With PBEsol on r2SCAN geometries, we obtain for solute Ti atoms in cubic ruthenium monosilicide (space group Pm3̄m) (chemical potentials bounded by the elemental phases or spontaneous vacancy formation, competing compounds not considered) (remark: not checked against measurements) an activation energy for interstitial diffusion at equilibrium under Ru-rich conditions, referenced to the most stable site of 9.35 eV and an activation energy for interstitial diffusion at equilibrium under Si-rich conditions, referenced to the most stable site of 8.43 eV. With BEEF-vdW on rev-vdW-DF2 geometries, we obtain for an ordered monolayer of the amine C18H39N (R-NH2 → RNH2*, R = octadecyl) on bare β-Ga₂O₃(010) (remark: this kind of calculation missed its lab check; at one density or more, includes a rearrangement of the surface) a grafting density σ with minimum energy per molecule (σ = 1.46, 2.91 or 4.37) of 1.46 molecules/nm². Calculations on the aluminum-aluminum pair (Al_Ge–Al_Ge) in tetragonal germanium dioxide (energetically preferred configuration in each charge state) with HSEsol (remark: the supercell may bias an open shell's anisotropy; not checked against measurements) yield a strain derivative of the formation energy in charge state 0 under tensile biaxial strain in the (001) plane of -21 meV/% and a strain derivative of the defect formation energy under uniaxial tension along [100], charge state 0 of -5 meV/%. Calculations on ZnTe (F-43m) with Br on 3.12% of the Te sites (5.6×10²⁰ cm⁻³) (periodic array of neutral dopants, at the undoped r2SCAN+rVV10 lattice, no spin-orbit coupling) with LAK on r2SCAN geometries (remark: not checked against measurements; the Fermi level is uncertain; the sampled k-points may miss some valleys) yield an EF relative to the CB edge of 0.669 eV. Calculations on Si₂Cl₆ adsorbed on Si-terminated PtSi(011) (b < a < c) precovered with 15.8 Si nm⁻² (slab area 1.58 × 10⁻¹⁴ cm² per cell) with r2SCAN+rVV10//rev-vdW-DF2 (remark: the same calculation in rev-vdW-DF2 missed its lab check on clean surfaces; the search may have missed a lower arrangement of the layer) yield a binding energy to the surface (negative if bound) of -0.61 eV and a change in adsorption energy relative to the clean surface (positive = weaker binding) of -0.04 eV. With r2SCAN on HSE06 geometries, we obtain for Be on Ga's site next to a vacancy of As in zinc-blende GaAs (space group F-43m) (charge +1, spin 1/2, about Cs symmetry, nucleus: Ga with 4 As at 2.45 to 2.47 Å, 4.04 Å from the atom with the most spin) (remark: this charge is never the stable one; the isotropic part lacks core polarization; in a test radical the isotropic part was over 25% off the all-electron value) an isotropic hf interaction constant a of ⁶⁹Ga of 63.3 MHz and a dipolar hyperfine coupling T(⁶⁹Ga) (A∥ = A_iso + 2T) of 5.13 MHz. With HSE06, we obtain for an O atom (bonded to 1 Si at 1.64 Å and 2 Zr at 2.08 to 2.75 Å; 3.5 Å from the defect's centre; 0.9 Å into the amorphous SiO2 from the interface) at interstitial H (charge +1; 2.0 Å into the amorphous SiO2 from the interface) in a stack of amorphous ZrO₂/amorphous SiO₂ heterostructure (remark: one small model of the interface) a ground-state intrinsic atomic orbital (IAO) charge on the oxygen atom of -0.91 e. Calculations on the etch step *Hf + *OH + HF(g) + NH3(g) → *Hf-F + H2O(g) + NH3(g) (HF turning OH into H2O, with NH3 as the proton's relay) on hydroxylated monoclinic HfO₂(001), with 7.6 bridging OH per nm² (periodic surface cell, 1.06 nm² in area) with rev-vdW-DF2//r2SCAN+rVV10 (remark: not checked against measurements) yield a combined adsorption energy of the two reactant molecules before reaction (negative = exothermic) of -1.23 eV, an overall reaction energy, separated reactants to separated products of 0.40 eV and a ΔE (separated reactants → separated products, best site) of -0.44 eV. With r2SCAN-D4//ωB97X-D3(BJ), we obtain for the gas-phase dissociation MnCp(CO)(NCMe) → MnCp(CO) + MeCN (NCMe: acetonitrile) (remark: not checked against measurements; a ground state's spin is unsure) a BDE at 0 K of 1.02 eV. Calculations on a Ga atom (neighbours O at 1.82, 1.83, 1.85 and 1.88 Å; nearest metal Zn at 2.76 Å; 3.68 Å from the defect) at interstitial H (charge +1; as a hydroxyl; nearest metals Ga at 2.4 Å, Ga at 2.4 Å, Zn at 2.4 Å, Ga at 2.8 Å and Zn at 3.1 Å) in amorphous mixed oxide of indium, gallium and zinc in the atomic proportions 1:4:1 with r2SCAN ΔSCF (remark: not checked against measurements; a learned potential made the glass; without the cell's charged background, about 0.2 eV higher per unit of positive charge) yield a ΔEB(Ga 2p) with respect to the pristine-film Ga average of 0.23 eV. Calculations on Si–Si bond scission by NH₂O⁻ in water for the silicon model cluster Si(SiH₃)₂F–SiH₃ (extra explicit waters: 3, etchant: 1 M, mechanism: associative, path: alternative to the lowest found) with PBE0-D3(BJ)/SMD//B3LYP-D4 (remark: this method missed its lab check; rough, as a constrained structure stands in for a saddle) yield a free energy of activation ΔG_act (25 °C, max. rise from reactants or any prior minimum) of 83.2 kJ/mol. With PBEsol on r2SCAN+rVV10 geometries, we obtain for an anatase-type TiO₂–HfO₂ superlattice with (100) stacking (2 and 1 cation planes in turn, stress-free, space group Imma, the ideal anatase cell's axes) (remark: this method missed its lab check; functionals give different space groups) an electronic contribution to the permittivity along a of 6.01, a relative permittivity at optical frequencies for E ∥ b of 5.81 and a clamped-ion dielectric constant in the c direction of 5.54. With r2SCAN, we obtain for Fe on In's site at the In core of the 90° Shockley partial in InP (space group F-43m) (Burgers vector 1/6⟨112⟩, line along ⟨110⟩, glide plane (111), core structure: glide set, with the double-period reconstruction, one defect per 16.7 Å of line) a nearest-neighbour distance of Fe in the bulk, charge state -1 of 2.38 Å, a Löwdin partial charge of Fe in the bulk for the -1 charge state of 0.98 e and a Hirshfeld-projected atomic moment of iron in the bulk for defect charge -1 of 3.34 μ_B. With r2SCAN, we obtain for a Ga atom (bonded to 5 O at 1.90 to 2.03 Å) in amorphous indium gallium oxide with an atomic In:Ga ratio of 1:2 (melt-quench model no. 5, without defects) (remark: such values missed their lab check; a learned potential made the glass; the sign means little, as η is near 1) a C_Q(⁷¹Ga) of 16.0 MHz and a ηQ of 0.99. With r2SCAN on HSE06 geometries, we obtain for B on Si's site next to O on N's site in Si2N2O (space group Cmc21) (charge -1, spin 1/2, about C1 symmetry, nucleus: Si with 1 O at 1.65 Å and 3 N at 1.69 to 1.75 Å, 3.07 Å from the atom with the most spin) (remark: this charge is never the stable one) a spin density integrated over the atom's Voronoi cell of 0.040 electrons. Calculations on an O atom (bonded to 2 In and 2 Zn at 1.90 to 2.31 Å) in amorphous indium zinc oxide with an atomic In:Zn ratio of 1:1 (melt-quench model no. 5, without defects) with HSE06 on r2SCAN geometries (remark: such values missed their lab check; a learned potential made the glass) yield a nuclear quadrupole coupling constant C_Q of ¹⁷O of 1.68 MHz. Calculations on the gas-phase ligand exchange Ir(acac)(cod) + AlCl3 → Ir(cod)Cl + Al(acac)Cl2 (acac: acetylacetonate, cod: 1,5-cyclooctadiene) with ωB97X-D3(BJ) yield a reaction entropy change ΔS at 298 K and a pressure of 1 bar of 20.9 J/(mol K) and a zero-point energy correction to the reaction enthalpy of 0.3 kJ/mol. Calculations on Zn₂SnO₄ (P₄₁₂₂) doped with Cl on 1.56% of the O sites (7.7×10²⁰ cm⁻³) (periodic array of neutral dopants, site beside 3 Zn and 1 Sn, at the undoped r2SCAN lattice, no spin-orbit coupling) with LAK on r2SCAN geometries (remark: not checked against measurements) yield a doped-to-undoped band velocity ratio at the Fermi surface, corrected for supercell band folding of 0.99, a Bloch character of the unfolded band at the Fermi energy of 98 %, a Cl character of the band at the Fermi surface of 0.9 % and a replaced-atom character of the undoped band at the Fermi surface of 0.8 %. With HISS, we obtain for tin on the indium site near the interface of a-HfO₂ on a-In₃GaZn₂O₈ (1.8 Å into the amorphous In3GaZn2O8 from interface 2, at a site bonded to 6 O, Fermi level at the VBM of amorphous In3GaZn2O8, against grey Sn and tetragonal In) (remark: one site in one model; a hybrid's energy for a metal is a doubtful reference; not checked against measurements) an E^f (q = +1) of -2.35 eV. Calculations on a (404̄1)-oriented hexagonal cobalt surface (space group P6₃/mmc) (vicinal, unreconstructed, terrace plane: (101̄0), terrace termination: short d12, edge termination: 2nd lowest PBEsol energy, min. CN: 6 (Co)) with r2SCAN+rVV10 on rescaled PBEsol geometries (remark: not checked against measurements) yield a vacuum work function of 4.58 eV. Experimentally, Co (hcp, P63/mmc) has a work function of 5 eV. Calculations on Si–N hydrolysis at SiF₂-NH in cyclic SiF₂NH(SiH₂NH)₂ (silicon nitride cluster model, aq, H₃PO₄-assisted) (3 extra explicit H2O, [etchant] = 1 M, associative pathway) with PBE0-D3(BJ)/SMD//B3LYP-D4 (remark: this method missed its lab check) yield a ΔG of the reactant complex vs. separated reactants (25 °C) of 25.0 kJ/mol, a ΔG(INT1, adduct) at 25 °C relative to separated reactants of 25.3 kJ/mol, a relative Gibbs energy of TS2 (hydrogen transfer, 25 °C, separated reactants as zero) of 27.7 kJ/mol, a ΔG(separated reactants → adduct Int2) at 25 °C of 7.3 kJ/mol, a G_rel of the 3rd TS (Si-O bond-forming step, T = 25 °C, zero at separated reactants) of 41.8 kJ/mol and a relative Gibbs energy of intermediate 3 (adduct, 25 °C, separated reactants = 0) of 9.8 kJ/mol. With r2SCAN+rVV10, we obtain for the reaction Al-O + HBr → Al-Br + H-O of one molecule with one Al-O bond in amorphous Al2SiO5 (at one 2.09 Å bond picked for a low transition state, with the attacked Al bonded to 5 O, and the leaving O to 1 Si and 2 Al at angles of 92° and 132° to the bond, in the product) (remark: a learned potential made the glass) a distance of the departing oxygen atom from the attacked aluminum atom of 2.76 Å, a separation between the Al under attack and the incoming molecule's Br of 2.41 Å, an interatomic distance between the reacting molecule's Br and the migrating H of 2.23 Å and a d(O_leaving–H_transferred) of 1.00 Å. With RPBE, we obtain for one chlorine atom captured by a single vacancy in cubic iron (space group Im3̄m) (FM spin configuration) (remark: not checked against measurements; the small cell strains the interstitial, raising its energy) a common logarithm of the vacancy content per matrix atom that puts half of the Cl in Cl–vacancy complexes at 100 °C of -57.8, a common logarithm of the vacancy content per matrix atom that puts half of the Cl in Cl–vacancy complexes at 400 °C of -32.8 and a common logarithm of the vacancy content per matrix atom that puts half of the Cl in Cl–vacancy complexes at 800 °C of -21.2. Calculations on the zirconium-vacancy pair (Zr_In–V_In) in bixbyite indium oxide (energetically preferred configuration in each charge state) with HSE06 (remark: not checked against measurements) yield a hydrostatic strain-induced shift in formation energy for charge state q = -2 at ΔV/V = -1.5%, with EF at the valence band maximum of 85 meV, a hydrostatic strain-induced shift in formation energy for charge state q = -2 at ΔV/V = +1.5%, with EF at the valence band maximum of -98 meV, a formation energy shift for q = -2 at EF = EV under -2% in-plane biaxial strain on (001), energetically preferred orientation of -31 meV, a formation energy shift for q = -2 at EF = EV under +2% in-plane biaxial strain on (001), energetically preferred orientation of -286 meV, a formation energy at -1% strain under [110] uniaxial stress relative to the unstrained crystal, charge state -2, energetically most favourable orientation, Fermi level at the valence band maximum of -23 meV and a formation energy at +1% strain under [110] uniaxial stress relative to the unstrained crystal, charge state -2, energetically most favourable orientation, Fermi level at the valence band maximum of -60 meV.